First-principles data

[DFT-r2SCAN] Ba2O6SnZr [Fm-3m, No. 225]: length of lattice vector a = 8.331 Å
[DFT-PBEsol] C2SiV [P3m1, No. 156]: length of lattice vector a = 3.105 Å, c = 10.33 Å
[PBE+D3(BJ)] Hf3S3Se5Zr [P3m1, No. 156], Sc atom occupying a Hf lattice site (site 3 of 3), 1-in-9 replacement: length of lattice vector a = 3.672 Å, c = 23.62 Å, average bond length at the dopant site (6 nearest neighbors) = 2.629 Å, atomic volume change ΔΩ/Ω0 = -0.924 %
[DFT-PBEsol] ordered Si0.5Sn0.5 [R3m, No. 160]: length of lattice vector a = 4.236 Å, c = 72.76 Å